{"formula": "BiCrO3", "sg": "R3c", "xc": "r2SCAN+U", "bulk modulus B [GPa]": 138}
{"formula": "TaMo", "sg": "Cmmm", "xc": "r2SCAN", "bulk modulus B [GPa]": 241}